Computed values

1. Al(CH3)Cl2 adsorbate on the Al/Rh-terminated RhAl(110) facet: rev-vdW-DF2 (remark: some starts fell apart, so it may be short-lived) shortest bond from adsorbate Al to surface Rh 2.44 Å, shortest bond from adsorbate Al to surface Al 2.96 Å, shortest bond from adsorbate Cl to surface Rh 2.56 Å, shortest bond from adsorbate Cl to surface Al 2.46 Å, Al-C bond length within the adsorbate 1.95 Å, C-H bond length within the adsorbate 1.10 Å